Compound, Space group, System, Method, Remark, Result
Y2ZnIn intermetallic, I4/mmm, -, DFT (PBEsol), -, D(E) averaged from about 0.4 eV below to about 0.4 eV above E_F 0.691 states/eV per atom
Al3B2P5, Imm2, -, hybrid DFT (HSE06), -, atomic volume 16.6 Å3/atom
TaNS, R-3m, -, revTPSS, doubtful: it includes the strain energy of another functional's geometry, formation energy per atom -1.01 eV atom⁻¹
SrMn2NAs, Cmcm, -, hybrid DFT (HSE06), doubtful: it relaxed to a cell whose proportions differ from the given one's by over 8%, atomic volume 18.0 Å3/atom
Sn2CN4, Aea2, -1.2% uniaxial strain along [001], BLYP, -, total energy per atom referenced to zero strain 0.660 meV/atom; axial stress under uniaxial loading (tensile positive) -0.897 GPa
Ru5RhAl6 intermetallic, P4/mmm, -, DFT (r2SCAN), -, formation energy per atom -0.80 eV atom⁻¹
NiAs-type chromium monoselenide, -, -, DFT (r2SCAN), not the ground state; without LO-TO splitting, top zone-centre optical mode 246 1/cm
AuSeO3, P2_1/m, -, DFT (PBEsol), -, mean radius of the first coordination shell around the gold site 2.447 angstrom